Computed values

| crystal | space group | case | method | formation energy of a 5 nm particle, from slabs that a learned potential relaxed and DFT didn't [eV per atom] |
|---|---|---|---|---|
| La2NiOsO6 | R-3 | - | r2SCAN, with faces that a learned potential relaxed and DFT didn't | -2.303 |
| TmCoSi (thulium cobalt silicide) | P4/nmm, no. 129 | - | r2SCAN, with faces that a learned potential relaxed and DFT didn't | -0.520 |
| intermetallic MnCo5Ga4 | P4/mmm, no. 123 | - | r2SCAN, with faces that a learned potential relaxed and DFT didn't | -0.001 |
| Ag2HgGeSeS3 | Cm, no. 8 | - | r2SCAN+rVV10, with faces that a learned potential relaxed and DFT didn't | -0.177 |
| NbMoB | Cmcm | face: (0 1 0) | r2SCAN, with faces that a learned potential relaxed and DFT didn't | -0.192 |
| Zr3O (zirconium oxide) | P6322, no. 182 | - | r2SCAN, with faces that a learned potential relaxed and DFT didn't | -1.222 |
| BaCu2Sb2 (barium copper antimonide) | P4/nmm, no. 129 | face: (0 0 1) | r2SCAN, with faces that a learned potential relaxed and DFT didn't | -0.397 |
| intermetallic Ti5Co2Zn4 | I4/mmm, no. 139 | - | r2SCAN, with faces that a learned potential relaxed and DFT didn't | -0.062 |
| ZnGaSnSb3 | C2221 | - | r2SCAN+rVV10, with faces that a learned potential relaxed and DFT didn't | 0.047 |
| Sc2ZnN (scandium zinc nitride) | Cmcm, no. 63 | - | r2SCAN, with faces that a learned potential relaxed and DFT didn't | -1.034 |
| Y8Si11 (yttrium silicide) | Imm2, no. 44 | - | r2SCAN, with faces that a learned potential relaxed and DFT didn't | -0.567 |
| SrEr2O4 (strontium erbium oxide) | Pnma, no. 62 | - | r2SCAN, with faces that a learned potential relaxed and DFT didn't | -3.551 |